Simulation summary

BaSrBiF$_{2}$(100) in I4mm, no. 107, 6.2 Å thick by HSE06 hybrid DFT (remark: doubtful) → density of states N(E) averaged over approximately E$_{F}$ ± 0.2 eV 0.187 states/eV per atom
DyAl$_{3}$C$_{3}$ in P6$_{3}$/mmc, no. 194 by HSE06 hybrid DFT (remark: doubtful: the cells may be in different spin or electronic states, so their differences needn't come from the stated change) → density of states N(E) averaged over approximately E$_{F}$ ± 0.4 eV 0.296 states/eV per atom, spin polarization near E$_{F}$ -94.79 %, maximum site-projected spin moment 4.948 Bohr magnetons
V3W3Mo in P-1, Ti substituting for Mo, 1 in 4 by r2SCAN meta-GGA → density of states N(E) averaged over approximately E$_{F}$ ± 0.4 eV 0.852 states/eV per atom
Zr$_{5}$Ru$_{4}$Ni(110) in P4/mmm, no. 123, 6.8 Å thick by r2SCAN+rVV10 (remark: doubtful: it includes the strain energy of another functional's geometry) → surface energy γ 2.37 J/m²
LaTa$_{2}$N$_{4}$ in Cmcm, no. 63, neutral vacancy on the Ta sublattice (VTa), 42-atom supercell, referenced to the pure elements by MACE-MPA-0 (machine-learned potential) → E$_{f}$ 4.21 eV
Pd$_{3}$InAs in P1, no. 1, neutral vacancy on the In sublattice (VIn) (site 1 of 2), 30-atom supercell, referenced to the pure elements by PET-OMat-S (machine-learned potential) → E$_{f}$ 1.68 eV
Sc$_{2}$In$_{3}$Ga$_{3}$N$_{8}$ in Cm, no. 8, neutral antisite In on the Ga sublattice (InGa) (site 2 of 3), 32-atom supercell, referenced to the pure elements by r2SCAN+D3(BJ)-ATM → E$_{f}$ 0.91 eV
RaCoO$_{6}$At(11$\bar{2}$0) in P312, no. 149, 5.2 Å thick by DFT (PBEsol) → calculated VBM–CBM gap 0.26 eV
SrTiSb$_{2}$ in R$\bar{3}$m, no. 166 by HSE06 hybrid DFT → calculated VBM–CBM gap 0.00 eV
MnPt$_{2}$Ni$_{5}$ in Pmmm, no. 47 by DFT (PBEsol) → lattice constant a 3.608 Å, lattice constant b 3.629 Å, cell length c 7.253 Å
BaAgTeF in P4/nmm by r2SCAN meta-GGA → lattice constant a 4.546 Å, cell length c 9.706 Å
RbTiSe$_{2}$(001) in C2/c, no. 15, 11.0 Å thick by r2SCAN+rVV10 → magnetization M 0.25 Bohr magnetons per atom
BaCaCdAsBi in Cmc2$_{1}$, no. 36 by r2SCAN meta-GGA → ΔH$_{f}$ -1.05 eV per atom
ScMo$_{2}$Al$_{4}$ in I4/mmm, no. 139 by vdW-DF3-opt2 → density of states N(E) averaged over approximately E$_{F}$ ± 0.4 eV 0.496 states/eV per atom
U2Pt2In in P42/mnm, (100) surface, 3.7 Å film by DFT (PBEsol) → magnetization M 0.61 Bohr magnetons per atom
MnRhAs in P63mc, neutral Mn-on-Rh antisite, 36-atom cell, from the pure elements by r2SCAN meta-GGA → E$_{f}$ 1.18 eV
Be$_{4}$CdZn$_{3}$Te$_{8}$ in P3m1, no. 156 by SG4 → ΔH$_{f}$ -0.28 eV per atom
La$_{2}$Au$_{3}$GaAl$_{4}$ in C222, no. 21, substitutional Ba impurity at the La site (BaLa), 1/6 substitution by SevenNet-l3i5 (machine-learned potential) → substitutional energy 1.02 eV
Ir2Ni3Cu3Al8 in P4mm by SCAN+rVV10 → density of states N(E) averaged over approximately E$_{F}$ ± 0.4 eV 0.324 states/eV per atom
Ti4AlSb, (110) film, about 10 Å thick (on the ordered crystal's own axes), with Sc for the outermost Ti by DFT (PBEsol) → avg. NN distance r$_{NN}$ 2.819 Å, distance between the outermost atomic planes 9.319 Å, distance from a substituent to the closest unsubstituted atom of the slab 2.859 Å
Ba2PdAu6Si in R-3m, (11-20) surface, 9.9 Å film by HSE06 hybrid DFT → calculated VBM–CBM gap 0.00 eV
SrNiAl2 in Cmcm by PET-OMat-S (machine-learned potential) (remark: without LO-TO splitting) → highest Γ-point phonon frequency 331 cm^-1
YNi$_{4}$GaAl$_{2}$ in R$\bar{3}$m, no. 166, neutral antisite Ga on the Ni sublattice (GaNi) (13-fold site), cell size N$_{atoms}$ = 32 by r2SCAN meta-GGA → average outward movement of the atoms coordinating the defect site 0.044 Å, max. displacement of host atoms 0.151 Å
Rh$_{3}$CuZn$_{2}$ in Cmmm, no. 65 by PET-OMat-S (machine-learned potential) → ΔH$_{f}$ -0.18 eV per atom
V$_{8}$Co(110) in I4/mmm, no. 139, 12.3 Å thick by HSE06 hybrid DFT (remark: doubtful: it includes the strain energy of another functional's geometry) → surface energy γ 3.00 J/m²
Y4SnBi2 in I-42d, In substituting for Sn, 1 in 4 by DFT (PBEsol) → density of states N(E) averaged over approximately E$_{F}$ ± 0.4 eV 0.838 states/eV per atom
SiSn in P-3m1 by HSE06 hybrid DFT → ΔH$_{f}$ 0.14 eV per atom
In$_{3}$Ga$_{2}$ScN$_{6}$ in Pmm2, no. 25 by MACE-MPA-0 (machine-learned potential) → Hill shear modulus 54.14 GPa, Young's modulus (Voigt–Reuss–Hill average) 142.5 GPa, ω$_{max}$(Γ) of the simulation cell 621.2 cm^-1, alloy formation enthalpy from the Pmm2 parent compounds Ga$_{5}$ScN$_{6}$ and In$_{5}$ScN$_{6}$ 16.39 meV/atom, Poisson's ratio ν$_{H}$ in the Hill approximation 0.316, longitudinal wave velocity of the polycrystalline aggregate 5.828 km s⁻¹
InAu2Sb in R-3m, (11-20) surface, 4.2 Å film by r2SCAN meta-GGA → avg. NN distance r$_{NN}$ 2.750 Å, slab thickness between the outermost nuclei 3.854 Å, separation of the closest pair of atoms 2.722 Å
Sc2IrO6 in P42/mnm, Yb substituting for Sc, 1 in 8 by r2SCAN meta-GGA → lattice constant a 4.743 Å, cell length c 9.443 Å, mean distance between the dopant and its 6 nearest neighbours 2.185 Å, relative change in mean atomic volume 1.267 %
Bi$_{3}$SbS$_{3}$Te$_{3}$ in Cm, no. 8, neutral vacancy on the S sublattice (VS) (next to 3 Sb), cell size N$_{atoms}$ = 30 by r2SCAN+D3(BJ) → average outward movement of the atoms coordinating the defect site -0.013 Å, max. displacement of host atoms 0.510 Å
MnGeCl4 in C2/m, sheet, 2 layers by rVV10 → cleavage energy 0.26 J/m²